Simulation summary

Q: What does DFT-r2SCAN give for AlGa2Pd2 in P-3m1, no. 164?
A: The density of states within about 0.2 eV of the Fermi level is 0.222 states/eV per atom.

Task: estimate the HISS result for AuNiPd2(10-10) surface in R-3m, no. 166 (thickness t = 5.6 Å).
Answer: density of states within about 0.2 eV of the Fermi level 0.254 states/eV per atom, spin polarisation near the Fermi level -22.49 % and largest spin moment on one atom 1.536 μB

Task: estimate the r2SCAN+SOC result for TiPt in P4/mmm.
Answer: density of states within about 0.2 eV of the Fermi level 1.016 states/eV per atom and mean Fermi velocity 4.036 10⁵ m/s

Task: estimate the DFT-PBEsol result for MoW2N3(11-20) surface in P-6m2, no. 187 (thickness t = 7.1 Å).
Answer: density of states within about 0.2 eV of the Fermi level 0.588 states/eV per atom

Task: estimate the DFT-HSE06 result for a (001)-oriented film of TiPSe (ca. 12 Å thick, in the ordered crystal's own setting, outermost Se sites occupied by S).
Answer: density of states within about 0.2 eV of the Fermi level 0.298 states/eV per atom

Task: estimate the vdW-DF-C09 result for the (010) surface of MgY3Pd2CuAl2 in Amm2 (6.2 Å film).
Answer: density of states within about 0.2 eV of the Fermi level 0.749 states/eV per atom

Q: What does DFT-PBEsol give for GaZr4PN2(11-20) surface in P-6m2, no. 187 (thickness t = 6.6 Å)?
A: The density of states within about 0.2 eV of the Fermi level is 0.538 states/eV per atom.

Q: What does DFT-r2SCAN give for WNbTaSi6(110) surface in Fmm2, no. 42 (thickness t = 8.0 Å)?
A: The density of states within about 0.2 eV of the Fermi level is 0.393 states/eV per atom.

Q: What does DFT-PBEsol give for the (100) surface of Au8Al in C2/m (13.2 Å film)?
A: The density of states within about 0.2 eV of the Fermi level is 0.309 states/eV per atom.

Q: What does WC give for AuPdSb2(10-10) surface in P-3m1, no. 164 (thickness t = 11.1 Å) (remark: doubtful)?
A: The density of states within about 0.2 eV of the Fermi level is 0.470 states/eV per atom.

Task: estimate the DFT-PBEsol result for the (100) surface of In3Sn in I4/mmm (4.7 Å film) (remark: doubtful).
Answer: density of states within about 0.2 eV of the Fermi level 0.608 states/eV per atom

Q: What does DFT-r2SCAN give for Au4RhY5(110) surface in P4/mmm, no. 123 (thickness t = 7.5 Å)?
A: The density of states within about 0.2 eV of the Fermi level is 0.709 states/eV per atom.

Q: What does DFT-r2SCAN give for a (001)-oriented film of AgPd6Fe2 (ca. 8 Å thick, in the ordered crystal's own setting, outermost Fe sites occupied by Mn)?
A: The density of states within about 0.2 eV of the Fermi level is 0.529 states/eV per atom, the spin polarisation near the Fermi level is -20.93 % and the largest spin moment on one atom is 4.410 μB.

Task: estimate the rev-vdW-DF2 result for AuV8(110) surface in I4/mmm, no. 139 (thickness t = 12.5 Å).
Answer: density of states within about 0.2 eV of the Fermi level 1.379 states/eV per atom

Q: What does DFT-r2SCAN give for the (110) surface of MgPtNiAl in F-43m (4.3 Å film) (remark: doubtful)?
A: The density of states within about 0.2 eV of the Fermi level is 0.527 states/eV per atom.

Task: estimate the MS-PBEl result for ThPd2Ge2 in I4/mmm.
Answer: density of states within about 0.2 eV of the Fermi level 0.437 states/eV per atom

Q: What does TM give for IrSc2Mg(110) surface in P4/mmm, no. 123 (thickness t = 13.2 Å)?
A: The density of states within about 0.2 eV of the Fermi level is 0.648 states/eV per atom.

Q: What does DFT (LDA) give for IrCu in C2/m?
A: The density of states within about 0.2 eV of the Fermi level is 1.082 states/eV per atom.

Q: What does vdW-DF2 give for Ga4CuNi2Y(11-20) surface in R-3m, no. 166 (thickness t = 6.1 Å)?
A: The density of states within about 0.2 eV of the Fermi level is 0.450 states/eV per atom.

Q: What does HISS give for Ag5Se(10-10) surface in P-62m, no. 189 (thickness t = 13.1 Å) (remark: doubtful)?
A: The density of states within about 0.2 eV of the Fermi level is 0.244 states/eV per atom.

Task: estimate the DFT-HSE06 result for a (010)-oriented film of Ni2PdP (ca. 8 Å thick, in the ordered crystal's own setting, outermost Pd sites occupied by Li).
Answer: density of states within about 0.2 eV of the Fermi level 0.276 states/eV per atom

Task: estimate the DFT-r2SCAN result for Mo3W4 in C2/m, no. 12.
Answer: density of states within about 0.2 eV of the Fermi level 0.468 states/eV per atom

Task: estimate the DFT-HSE06 result for Pt3W in Pmmn, no. 59.
Answer: density of states within about 0.2 eV of the Fermi level 0.476 states/eV per atom

Task: estimate the DFT-r2SCAN result for Al6GaAg2(100) surface in C2/m, no. 12 (thickness t = 12.7 Å).
Answer: density of states within about 0.2 eV of the Fermi level 0.427 states/eV per atom

Task: estimate the DFT-PBEsol result for ordered Mg1.5Zn0.5Au(110) surface in P4/mmm, no. 123 (thickness t = 11.7 Å).
Answer: density of states within about 0.2 eV of the Fermi level 0.326 states/eV per atom

Task: estimate the WC result for AlMn3V2 in P4/mmm, no. 123 (remark: doubtful).
Answer: density of states within about 0.2 eV of the Fermi level 0.754 states/eV per atom, spin polarisation near the Fermi level -24.62 % and largest spin moment on one atom 2.009 μB

Task: estimate the DFT-HSE06 result for the (110) surface of Ir5CoAl4 in P4/mmm (8.4 Å film).
Answer: density of states within about 0.2 eV of the Fermi level 0.299 states/eV per atom, spin polarisation near the Fermi level 16.84 % and largest spin moment on one atom 2.532 μB

Q: What does DFT (LDA) give for AlMnSi(001) surface in P4/nmm, no. 129 (thickness t = 17.1 Å)?
A: The density of states within about 0.2 eV of the Fermi level is 0.792 states/eV per atom, the spin polarisation near the Fermi level is -41.24 % and the largest spin moment on one atom is 1.455 μB.

Task: estimate the DFT-HSE06 result for TaLaGe(100) surface in P4/nmm, no. 129 (thickness t = 10.1 Å).
Answer: density of states within about 0.2 eV of the Fermi level 0.671 states/eV per atom

Q: What does DFT-HSE06 give for the (001) surface of Ba2ScO4 in I4/mmm (13.2 Å film)?
A: The density of states within about 0.2 eV of the Fermi level is 0.771 states/eV per atom.

Q: What does DFT-HSE06 give for Mn2YSi in R3m, no. 160?
A: The density of states within about 0.2 eV of the Fermi level is 0.499 states/eV per atom and the mean Fermi velocity is 3.205 10⁵ m/s.

Q: What does DFT-r2SCAN give for AuNiTi2 in P4mm, no. 99?
A: The density of states within about 0.2 eV of the Fermi level is 0.698 states/eV per atom and the mean Fermi velocity is 2.949 10⁵ m/s.